First-principles data

fluorinated anatase TiO2(101), with 5.2 terminal F and 5.2 bridging F per nm², surface Ti atom (bonded to 2 F and 4 O; 1.7 Å below the surface's top heavy atom; one of 6 alike)
functional: HSE06 ΔSCF on r2SCAN+rVV10 geometries
remark: its lab check passed, but had no case like this; its calibration, in a metal, may not carry over; less sure, as electrons probably drifted into a level that the hole pulls down; functionals disagree widely; less sure for a transition metal in a compound
E$_{B}$(Ti 2p3/2) (E$_{vac}$ = 0, calibrated to one experimental line): 466.17 eV

clean TiN(100) surface, surface Ti atom (bonded to 5 N and H; 0.1 Å below the adsorbate-free surface's top heavy atom) beside intact adsorbed SiHMe3, adsorption density 0.86 nm⁻²
functional: PBEsol ΔSCF on r2SCAN+rVV10 geometries
remark: its lab check passed, but had no case like this; its calibration, in a metal, may not carry over
Ti 2p3/2 core-level binding energy relative to E$_{F}$ (calibrated against one experimental peak): 454.79 eV

pristine (001) facet of C54-type TiSi$_{2}$, surface Ti atom (bonded to H and 8 Si, and to Si of the adsorbate; 0.1 Å above the adsorbate-free surface's top heavy atom; one of 3 alike) beside intact adsorbed Si2H6, adsorption density 0.64 nm⁻²
functional: RPBE ΔSCF on r2SCAN+rVV10 geometries
remark: its lab check passed, but had no case like this; the thin slab distorts; the surface is metastable, as it has a lower form; partly dissociated, with a bond stretched by over 18%; its calibration, in a metal, may not carry over; at best metastable, as a reacted form is lower
Ti 2p3/2 core-level binding energy relative to E$_{F}$ (calibrated against one experimental peak): 453.89 eV

TiN(111)/orthorhombic Hf$_{0.5}$Zr$_{0.5}$O$_{2}$/TiN(111) stack with 5.6 additional O atoms per nm², Ti atom (bonded to 1 O at 2.00 Å and 6 N at 2.12 to 2.23 Å; bonded to the added O; 2.5 Å into the electrode from the electrode's outer plane that the polarization points away from) at interstitial O (2.6 Å into the electrode from the electrode's outer plane that the polarization points towards) in a stack
functional: PBEsol ΔSCF on r2SCAN geometries
remark: atoms' shifts narrowly missed their lab check; one small model of the interface; the oxide has a head-to-head domain wall
Ti 2p3/2 core-level binding energy referenced to E$_{F}$ and calibrated against one experimental peak: 456.00 eV
Ti 2p BE shift vs. the mean BE inside the defect-free electrode: 0.41 eV
initial-state contribution to the Ti 2p core-level shift relative to the mean line position inside the electrode without the defect: 0.43 eV
contribution of final-state effects to the titanium 2p XPS shift from the mean peak position inside the electrode of the defect-free system: -0.02 eV

clean TiC(100) surface, surface Ti atom (bonded to 5 C; 0.1 Å below the surface's top heavy atom; one of 13 alike)
functional: PBEsol ΔSCF on r2SCAN+rVV10 geometries
remark: its lab check passed, but had no case like this; its calibration, in a metal, may not carry over
Ti 2p3/2 core-level binding energy relative to E$_{F}$ (calibrated against one experimental peak): 454.09 eV

amorphous ZrO$_{2}$ film with TiN(001) top and bottom electrodes, Ti atom (bonded to 5 N at 2.04 to 2.14 Å; in the electrode's outer plane) in a stack
functional: LAK ΔSCF on r2SCAN geometries
remark: atoms' shifts narrowly missed their lab check; one small model of the interface; the stack has a lower, rebuilt form
Ti 2p3/2 core-level binding energy referenced to E$_{F}$ and calibrated against one experimental peak: 454.97 eV
Ti 2p binding energy shift relative to the average peak position in the electrode interior: -0.02 eV

amorphous HfO$_{2}$ film with TiN(001) top and bottom electrodes, Ti atom (bonded to 5 N at 1.97 to 2.13 Å; in the electrode's outer plane) in a stack
functional: r2SCAN ΔSCF
remark: atoms' shifts narrowly missed their lab check; one small model of the interface; the stack has a lower, rebuilt form
Ti 2p3/2 core-level binding energy referenced to E$_{F}$ and calibrated against one experimental peak: 454.98 eV
Ti 2p binding energy shift relative to the average peak position in the electrode interior: -0.20 eV

gaseous dichlorobis(cyclopentadienyl)titanium (TiCp2Cl2), Ti atom (bonded to 2 Cl and 10 C), isolated molecular species
functional: HSE06 ΔSCF on r2SCAN+rVV10 geometries
remark: its calibration, in a metal, may not carry over; less sure for a transition metal in a compound
E$_{B}$(Ti 2p3/2) (E$_{vac}$ = 0, calibrated to one experimental line): 462.19 eV